Q: What does harmonic transition-state theory on optB88-vdW//rev-vdW-DF2 give for SiH3SiH2(a) → SiH3(a) + SiH2(a) on the ruthenium (10-15) surface (remark: the same calculation in rev-vdW-DF2 missed its lab check on barriers; an adsorbate has partly split; a lower path, on which other bonds change too, may exist)?
A: The log10 of the forward rate constant in s⁻¹ (200 °C) is 9.9, the log10 of the forward rate constant in s⁻¹ (300 °C) is 10.4 and the log10 of the forward rate constant in s⁻¹ (400 °C) is 10.8.

Q: What does harmonic transition-state theory on optB88-vdW//rev-vdW-DF2 give for MoOCl* → MoO* + Cl* on Mo(110) (remark: the same calculation in rev-vdW-DF2 missed its lab check on barriers)?
A: The log10 of the forward rate constant in s⁻¹ (200 °C) is 8.5, the log10 of the forward rate constant in s⁻¹ (300 °C) is 9.2, the log10 of the forward rate constant in s⁻¹ (400 °C) is 9.7 and the log10 of the backward rate constant in s⁻¹ (300 °C, per site at unit coverages) is 10.8.